Simulation summary

According to PBE0-D3(BJ) on r²SCAN+rVV10 geometries, the reaction Ta-N + H2 → Ta-H + H-N of one molecule with one Ta-N bond in amorphous Ta3N5 (mean over 3 typical bonds) (remark: barely checked against measurements; a learned potential made the glass; probably about 0.2 eV too low, to judge by coupled cluster on molecules; the search is unsure in glasses with a metal; many such bonds gave no path; at some sites the attacked bond doesn't fully break) has a transition-state energy (relative to the free gas and the empty glass) of 1.74 eV. At the ωB97M-V/SMD//B3LYP-D4 level, Si-H bond breaking by aqueous HF2⁻ etchant on silicon (SiH(SiH3)(OH)-H cluster model) (extra explicit waters: 3, etchant: 1 M, mechanism: associative) (remark: this method missed its lab check) shows an electronic energy of the reactant complex relative to the separated reactants of -36.3 kJ/mol, an electronic energy of the first transition state relative to the separated reactants (Si-F forms) of -8.8 kJ/mol, an electronic energy of the intermediate relative to the separated reactants (adduct) of -26.7 kJ/mol, an electronic energy of the second transition state relative to the separated reactants (Si-H breaks and H transfer) of 0.2 kJ/mol and an electronic energy of the product complex relative to the separated reactants of -130.2 kJ/mol. According to rev-vdW-DF2, Pt_2 cluster on 1L-MoSe2 (lowest-energy isomer identified, without surface reaction) (remark: the same calculation in r2SCAN+rVV10 missed its lab check; the flat form isn't level) has a binding energy per atom against isolated adatoms (positive if bound) of 0.14 eV, an energy to detach one atom as an isolated adatom of 0.27 eV and an energy per atom relative to the bulk metal of 2.83 eV. At the PBEsol on HSE06 geometries level, vanadium on the Ga site in ZB gallium arsenide (charge 0, spin 1, about Td symmetry, nucleus: As with 3 Ga at 2.45 to 2.46 Å and 1 V at 2.47 Å, 2.47 Å from the atom with the most spin, mean of 4 alike) (remark: the isotropic part lacks core polarization; in a test radical the isotropic part was over 25% off the all-electron value) shows an isotropic ⁷⁵As hyperfine coupling a of -43.7 MHz and an axial ⁷⁵As hyperfine coupling b (A∥ = a + 2b) of -7.08 MHz. According to r2SCAN meta-GGA, a single interstitial Rh atom in a-Si4O5N2 (q = 0, ensemble mean over amorphous models, lowest-energy site in each) (remark: a learned potential made the glass) has a Bader charge of Rh of -0.07 e and a net spin moment of 1 μB. At the HSE06 hybrid DFT level, the F_i–B_Ga pair in wurtzite gallium nitride (charge 0, spin 1/2, about Cs symmetry, nucleus: Ga with 4 N at 1.92 to 1.95 Å, 1.92 Å from the atom with the most spin) (remark: the isotropic part lacks core polarization) shows a principal ⁶⁹Ga hyperfine value (smallest in size) of -37.4 MHz, a principal ⁶⁹Ga hyperfine value (middle in size) of -43.9 MHz and a principal ⁶⁹Ga hyperfine value (largest in size) of -46.2 MHz. At the BEEF-vdW on rescaled rev-vdW-DF2 geometries level, interstitial O in the Ti(0001) subsurface (most stable subsurface site within 2.15 Å of the surface, 1.9 O per nm²) (remark: the same calculation in rev-vdW-DF2 missed its lab check on pure metals; magnetic, but relaxed without spin) shows an absorption energy (O taken from gaseous H2O minus H2, negative if exothermic) of -2.56 eV and an energy relative to O on the surface of 1.00 eV. At the r²SCAN on HSE06 geometries level, the Si_Hf–P_Si pair in hafnium silicate (space group I41/amd, #141) (charge 0, spin 1/2, about C1 symmetry, nucleus: O with 1 Si at 1.62 Å and 1 Hf at 2.18 Å, 2.3 Å from the atom with the most spin) (remark: in a test radical the isotropic part was over 25% off the all-electron value) shows an isotropic ¹⁷O hyperfine coupling a of -119 MHz and an axial ¹⁷O hyperfine coupling b (A∥ = a + 2b) of -9.08 MHz.